Q: What does HSE06 give for orthorhombic SnPbGe5Se5Te2 (Imm2) (remark: doubtful: it includes the strain energy of another functional's geometry)?
A: The energy of mixing from Sn2Ge5Se5Te2 and Pb2Ge5Se5Te2 in the Imm2 structure is 1.009 meV/atom.